gaseous FeH2(CO)4⁺, quartet, rearranged, cation of: tetracarbonyldihydridoiron by ωB97X-D3(BJ) (remark: a ground state's spin is unsure) → minimum Fe-H distance 3.426 Å, minimum Fe-C distance 2.002 Å